Calculated properties

Crystal  Case  Theory  Remark  log10 of the site-normalised net rate (s⁻¹) at 150 °C, parallel reactions not considered  log10 of the site-normalised net rate (s⁻¹) at 250 °C, parallel reactions not considered  log10 of the site-normalised net rate (s⁻¹) at 350 °C, parallel reactions not considered
W (110), bare  reaction ZrCl4 → ZrCl3* + Cl* at a full inhibitor layer of aniline (bound by aniline → C6H6N* + ½ H2; 2.0 per nm²), less one molecule per cell,, cell footprint 1.48 nm², gas pressure set to 10 Pa  transition-state theory on r2SCAN+rVV10  not checked against measurements; the product can fall back, so it assumes a further step that takes 1 s; with estimated vibrations  -2.6  -2.1  -1.8